Calculated properties

r2SCAN + spin-orbit coupling gives valence-band holes in monoclinic CuAuSe4 [P21/m, monoclinic] (remark: The undoped crystal's own electrons and holes change the coefficient by 10 μV/K or more up to 10¹⁹ per cm³ at 300 K, up to 10²⁰ at 600 K and up to 10²⁰ at 900 K, and the second set's often at heavier doping and lower temperature too. Those values, of which some even have their sign reversed, hang on the gap, and on giving electrons and holes the same relaxation time. r2SCAN usually makes a gap too narrow. HSE06 gives these bands a gap of 0.52 eV) a maximum S²σ/τ at 600 K for abs(S) ≥ 100 μV/K of 16 ×10¹⁰ W/(m K² s).
r2SCAN+rVV10 gives Al(111) on a Mg-terminated aluminium diboride-type MgB2(0001) substrate an equilibrium wetting angle θeq of 32 deg.
r2SCAN + spin-orbit coupling predicts that FeVO4-IV has an anisotropy constant K of 0.18 MJ/m³ and an E_MAE of 0.067 meV per magnetic atom.
r²SCAN predicts that tetragonal Ti4Ni4Ge7 [I4/mmm, tetragonal] has an energy of the lowest plasmon mode of 19.02 eV and an energy width ΔE of the hyperbolic window of 0.00 eV.